{"formula": "ZnMe2 adsorbed on hydroxylated β-Ga2O3(010), with 5.8 terminal OH and 5.8 bridging OH per nm²", "case": "coverage 0.73 per nm², reacted: split into ZnCH3 (on O) and CH3 (on Ga), 1 Zn-C bond opened", "xc": "r²SCAN+rVV10", "remark": "not checked against measurements; other products may be lower", "adsorption energy of the reacted state relative to the gas-phase molecule (negative if exothermic) [eV]": -1.43}
{"formula": "the gas-phase dissociative electron attachment e⁻ + SbHF2 → SbF2 + H⁻", "xc": "B2GP-PLYP-D3(BJ)//ωB97X-D3(BJ)", "remark": "not checked against measurements", "thermodynamic threshold energy at 0 K [eV]": 2.10}
{"formula": "CSi", "sg": "F-43m", "case": "Li interstitial at the (111) coherent twin boundary, rotation twin, q = +1", "xc": "HSE06 on r²SCAN geometries", "remark": "not checked against measurements", "minimum segregation energy over sites in the planar fault, for the side of the polar fault on which the defect has the lower energy, negative if bound to the fault [eV]": 0.122, "dopant segregation energy at the most favorable site near the fault, taken from the side of the polar fault with the lower dopant energy, negative values meaning segregation is favored [eV]": 0.006}
{"formula": "reaction cyclo[CH2CH2CH2CH2CH2CH]* → cyclo[CH2CH2CH2CH2CHCH]* + H* on Mo/N-terminated β-Mo2N(001)", "xc": "rev-vdW-DF2", "remark": "this method missed its lab check", "transition-state energy relative to the adsorbed reactant [eV]": 0.48}
{"formula": "clean C54-TiSi2(001)", "case": "surface Ti atom (bonded to 8 Si, and to 2 C of the adsorbate; level with the adsorbate-free surface's top heavy atom) beside intact adsorbed thiophene, θ = 0.64 nm⁻²", "xc": "PBEsol ΔSCF on r²SCAN+rVV10 geometries", "remark": "its lab check passed, but had no case like this; the thin slab distorts; the surface is metastable, as it has a lower form", "Ti 2p3/2 CLS relative to the substrate component [eV]": 0.42}
{"formula": "a-SiO2 slab with 4.1 surface OH per nm²", "case": "reaction O-H* + Hf(MeCp)2Me2 → O-Hf(MeCp)2Me* + CH4 (Hf(MeCp)2Me2 = dimethylbis(methylcyclopentadienyl)hafnium) at a full inhibitor layer of acetic acid (bound by AcOH + OH* → C2H3O2* + H2O; 3.4 per nm²), less one molecule per cell,, slab cell with a surface area of 1.45 nm²", "xc": "HSE06-D3(BJ)//r²SCAN+rVV10", "remark": "not checked against measurements; one patch of a glass that a learned potential made; the slab has a lower form", "energy change of reaction from isolated reactants to adsorbed products [eV]": -2.41}
{"formula": "W at the Ru/Ti coincidence interface (Ru(0001) ∥ Ti(0001))", "case": "1 solute per 1.01 nm², 16:13 surface unit cell match, twist angle 13.9°, Ti strain 2.2% and 2.2%", "xc": "RPBE", "remark": "not checked against measurements; an idealized interface, with no sites tried inside the Ti", "E_seg,min (from a bulk Ru substitutional site, negative if bound) [eV]": -0.11}
{"formula": "amorphous In-Zn oxide (In:Zn = 1:3)", "case": "Zn atom (bonded to 4 O at 1.92 to 2.04 Å), defect-free, quenched sample 3", "xc": "r²SCAN with semicore states", "remark": "such values missed their lab check; a learned potential made the glass", "⁶⁷Zn quadrupolar coupling constant C_Q [MHz]": 25.7}
{"formula": "EtOH adsorbed on fluorinated rutile SnO2(110), with 4.7 terminal F and 4.7 bridging F per nm²", "case": "coverage 0.78 per nm², intact", "xc": "r²SCAN+rVV10", "minimum O-Sn distance between adsorbate O and surface Sn [Å]": 2.22, "d_min(H···F) for O-H···F hydrogen bonds donated by the adsorbate [Å]": 1.75, "largest change in C-O bond length on adsorption [Å]": 0.037, "largest change in O-H bond length on adsorption [Å]": 0.023}
{"formula": "gaseous Hf(OtBu)2⁺", "case": "doublet, cation of: bis(tert-butoxo)hafnium", "xc": "ωB97X-D3(BJ)", "Hf–O distance (center to ligand) [Å]": 1.840, "∠O–Hf–O [degrees]": 113}
{"formula": "ordered Hf0.5Zr0.5O2", "sg": "Pc", "case": "oxygen divacancy (V(O)–V(O)), atomically ordered alloy, global-minimum geometry for each charge state q", "xc": "HSE06", "remark": "not checked against measurements", "relaxation volume ΔV_rel of the +2 charge state, Fermi energy at the valence band edge [Å^3]": -2.1, "Ω_rel for q = +2 with EF at the conduction-band minimum [Å^3]": 1.4, "dΔE_f/dε for (001) in-plane biaxial strain (positive in tension), q = +2, εF = 0 at the VBM [meV/%]": 52, "strain derivative of the defect formation energy under uniaxial tension along [100], charge state +2, Fermi level at the VBM [meV/%]": 5}
{"formula": "gas-phase reaction SiF3 → SiF2 + F", "xc": "a collision-limit estimate on ωB97M-V//PBE0-D3(BJ)", "remark": "not checked against measurements", "log10 of the upper-bound first-order rate constant (s⁻¹) in the high-pressure limit at 200 °C": -28.9, "log10 of the upper-bound first-order rate constant (s⁻¹) in the high-pressure limit at 300 °C": -21.0, "log10 of the upper-bound first-order rate constant (s⁻¹) in the high-pressure limit at 400 °C": -15.3}